First-principles data

[GGA-PBEsol] N diffusion along the Σ11 (113)[1-10] symmetric tilt grain boundary in fcc Ir (remark: the same calculation in r2SCAN missed its lab check): energy of the segregated solute minus that at its most stable site in bulk Ir = -0.61 eV